gas-phase protolysis WH2Cp2 + CH3C(O)OH → WH2(CH3C(O)O)Cp + CpH by PW6B95-D3(BJ)//ωB97X-D3(BJ) (remark: the same calculation in ωB97M-V missed its lab check on transition metals' reaction enthalpies) => reaction enthalpy ΔHr (298 K) 140.9 kJ mol⁻¹
TaBr5 + CH3CH(CH3)OH → Ta(CH3CH(CH3)O)Br4 + HBr (protonolysis, gas phase) by r2SCAN-D4//ωB97X-D3(BJ) (remark: the same calculation in ωB97M-V missed its lab check on transition metals' reaction enthalpies) => reaction enthalpy ΔHr (298 K) -47.7 kJ mol⁻¹
insertion reaction WF6 + SiHCl → W(SiHClF)F5 in the gas phase by r2SCAN-D4//ωB97X-D3(BJ) (remark: the same calculation in ωB97M-V missed its lab check on transition metals' reaction enthalpies) => reaction enthalpy ΔHr (298 K) -166.9 kJ mol⁻¹
the gas-phase ligand exchange SiH2Cl2 + Si(CH3)3(N(CH3)2) → SiHCl2N(CH3)2 + SiH(CH3)3 by CCSD(T)//ωB97X-D3(BJ) (remark: not checked against measurements) => reaction enthalpy ΔHr (298 K) -19.7 kJ mol⁻¹
the gas-phase protolysis AlH(CH3)2 + CH3CH(CH3)OH → AlH(CH3CH(CH3)O)(CH3) + CH4 by r2SCAN-D4//ωB97X-D3(BJ) => reaction enthalpy ΔHr (298 K) -149.9 kJ mol⁻¹
gas-phase ligand exchange ScCp2Cl + AlH3 → ScHCpCl + AlH2Cp by PW6B95-D3(BJ)//ωB97X-D3(BJ) (remark: not checked against measurements) => reaction enthalpy ΔHr (298 K) 131.9 kJ mol⁻¹
protolysis of cyclopentadienyl(nitrosyl)nickel by HCOOH in the gas phase, giving Ni(HCOO)(NO) and cyclopentadiene by PW6B95-D3(BJ)//ωB97X-D3(BJ) (remark: the same calculation in ωB97M-V missed its lab check on transition metals' reaction enthalpies; spin-contaminated) => reaction enthalpy ΔHr (298 K) 66.4 kJ mol⁻¹
gas-phase oxidative addition WCp2 + H2S → WHCp2(SH) by ωB97M-V//ωB97X-D3(BJ) (remark: this method missed its lab check on transition metals' reaction enthalpies; strong spin-orbit coupling is left out) => reaction enthalpy ΔHr (298 K) -187.1 kJ mol⁻¹, reaction Gibbs energy ΔrG at 100 °C and 1 bar -123.3 kJ mol⁻¹, reaction Gibbs energy ΔrG at 200 °C and 1 bar -106.5 kJ mol⁻¹, reaction Gibbs energy ΔrG at 300 °C and 1 bar -89.9 kJ mol⁻¹, reaction Gibbs energy ΔrG at 400 °C and 1 bar -73.4 kJ mol⁻¹
gas-phase insertion Ti(N(CH3)2)2Cl2 + SiF2 → Ti(N(CH3)2)2(SiClF2)Cl by ωB97M-V//ωB97X-D3(BJ) (remark: this method missed its lab check on transition metals' reaction enthalpies) => reaction enthalpy ΔHr (298 K) -68.2 kJ mol⁻¹, reaction Gibbs energy ΔrG at 100 °C and 1 bar -1.2 kJ mol⁻¹, reaction Gibbs energy ΔrG at 200 °C and 1 bar 17.6 kJ mol⁻¹, reaction Gibbs energy ΔrG at 300 °C and 1 bar 36.4 kJ mol⁻¹, reaction Gibbs energy ΔrG at 400 °C and 1 bar 55.2 kJ mol⁻¹
gas-phase ligand exchange Hf(N(CH3)2)3Cp + Si2H6 → HfH(N(CH3)2)2Cp + CH3N(CH3)SiH2SiH3 by PW6B95-D3(BJ)//ωB97X-D3(BJ) (remark: not checked against measurements) => reaction enthalpy ΔHr (298 K) 47.1 kJ mol⁻¹
Nb((CH3)3CN)(N(CH3)2)3 + CH3OH → Nb((CH3)3CNH)(N(CH3)2)3(CH3O) addition channel in the gas phase by PW6B95-D3(BJ)//ωB97X-D3(BJ) (remark: not checked against measurements) => reaction enthalpy ΔHr (298 K) -72.3 kJ mol⁻¹
gas-phase reaction Ru(chd)(CO)2 + SiH3NHSiH3 → RuH(N(SiH3)2)(chd)(CO)2, second reactant: a molecular model of an imide bridge; surface modeled: silicon nitride; chd: 1,3-cyclohexadiene by r2SCAN-D4//ωB97X-D3(BJ) (remark: not checked against measurements; the new group bends back onto the metal, which a surface may not allow; a species has a lower, rearranged form; an atom bridges the metal and another atom in the product) => reaction enthalpy ΔHr (298 K) -28.4 kJ mol⁻¹
gas-phase ligand exchange Ru(Et)Cp(CO)2 + SiH(CH3)3 = RuHCp(CO)2 + Si(CH2CH3)(CH3)3 by PW6B95-D3(BJ)//ωB97X-D3(BJ) (remark: not checked against measurements) => reaction enthalpy ΔHr (298 K) -63.8 kJ mol⁻¹
formation of B(CH2)(CH3)2 and NH3 from B(CH3)3 and NH2 via gas-phase abstraction by ωB97M-V//ωB97X-D3(BJ) => reaction enthalpy ΔHr (298 K) -46.4 kJ mol⁻¹, reaction Gibbs energy ΔrG at 100 °C and 1 bar -48.9 kJ mol⁻¹, reaction Gibbs energy ΔrG at 200 °C and 1 bar -50.1 kJ mol⁻¹, reaction Gibbs energy ΔrG at 300 °C and 1 bar -51.4 kJ mol⁻¹, reaction Gibbs energy ΔrG at 400 °C and 1 bar -52.7 kJ mol⁻¹
the gas-phase ligand exchange ScCp2Cl + Si2H6 → ScHCp2 + SiH3SiH2Cl by PBE0-D3(BJ)//ωB97X-D3(BJ) (remark: not checked against measurements) => reaction enthalpy ΔHr (298 K) 131.3 kJ mol⁻¹
gas-phase protolysis MoHCp(CO)3 + HI → MoHI(CO)3 + CpH by PW6B95-D3(BJ)//ωB97X-D3(BJ) (remark: the same calculation in ωB97M-V missed its lab check on transition metals' reaction enthalpies) => reaction enthalpy ΔHr (298 K) 126.8 kJ mol⁻¹